Calculated properties

Measurements on TiSi2 (Cmcm) find a density of 3.85 g/cm³ (C49, X-ray). We ran r2SCAN on C49-TiSi2 and found that its ρ is 4.07 g/cm³, its energy relative to the most stable decomposition products is -14 meV per atom, its E_coh is 5.21 eV/atom and its N(EF) is 0.24 per eV per atom.
We ran r2SCAN+rVV10 on the (001) surface of orthorhombic Sr3Sn4Sb (Cmc2_1) and found that its γ_surf is 0.54 J/m2.
We ran r2SCAN on Fe4Al3Si (C2/m) and found that its compression modulus is 106 GPa.
When CdAl4Sb4S (I-4) is calculated with HSE06, the calculated lowest direct bandgap is 1.67 eV, the ρ is 4.38 g/cm³ and the energy relative to the most stable decomposition products is 77 meV per atom.